Computed values

PBEsol predicts that W2AlNi [Pmm2] has a ΔH_f of 0.09 eV/atom.
HSE06 predicts that Au2Ag3 [C2/m, no. 12] has a ΔH_f of -0.05 eV/atom.
rev-vdW-DF2 gives silver metaborate (AgBO2) [I-42d, no. 122] a ΔH_f of -1.55 eV/atom.
PBEsol predicts that WFe4 [I4/mmm, no. 139] has a ΔH_f of 0.04 eV/atom.
HSE06 predicts that BaCaPd2Al4 [Amm2, no. 38] has a ΔH_f of -0.68 eV/atom.
HSE06 predicts that YCuC2 [Amm2, no. 38] (remark: doubtful: it includes the strain energy of another functional's geometry) has a ΔH_f of -0.04 eV/atom.
PET-OMat-S (machine-learned potential) predicts that Pb3MgPtTe5 [R3m, no. 160] has a ΔH_f of -0.38 eV/atom.
PBEsol gives Pb2GeSi [I212121] a ΔH_f of 0.32 eV/atom.
PBEsol predicts that Cs2AgCl [R3m, no. 160] has a ΔH_f of -0.85 eV/atom.
PBEsol predicts that SiGeO4 [Cm, no. 8] has a ΔH_f of -2.24 eV/atom.
rVV10 gives NiYSe [Amm2, no. 38] a ΔH_f of -0.98 eV/atom.
r2SCAN gives In4NP2Sb [P-4m2] a ΔH_f of -0.11 eV/atom.
PET-MAD-S 1.6 (machine-learned potential) gives Ga6AlAsSb6 [Imm2, no. 44] a ΔH_f of -0.27 eV/atom.
PET-OMAD-S (machine-learned potential) predicts that B4AsBi3 [I-42m, no. 121] has a ΔH_f of 0.64 eV/atom.
r2SCAN+D4 gives RbNaZn2P2 [P-3m1, no. 164] (remark: doubtful: it includes the strain energy of another functional's geometry) a ΔH_f of -0.53 eV/atom.
revTPSS predicts that Au2B2STe2Se [C2, no. 5] (remark: doubtful: it includes the strain energy of another functional's geometry) has a ΔH_f of 0.18 eV/atom.